Computed values

HCOO adsorbate on ruthenium (10-15) with ethylbenzene preadsorbed at an areal density of 1.8 nm⁻², 1.69 nm² cell, PhEt: ethylbenzene | rev-vdW-DF2 (remark: this method missed its lab check on clean surfaces; the clean surface's cell may differ in width) | change in adsorbate binding energy from the clean surface (positive = weakened, negative = strengthened) -0.30 eV
Mo(cyclo[CCHCHCHCHCH])(CO)3 adsorbed on Mo(110) precovered with 11.4 O per nm², slab cell with a surface area of 1.75 nm² | rev-vdW-DF2 (remark: this method missed its lab check on clean surfaces; an adsorbate's ring lies on the surface, and has nearly left its metal; the layer has a lower arrangement that the search missed) | change in adsorbate binding energy from the clean surface (positive = weakened, negative = strengthened) 4.06 eV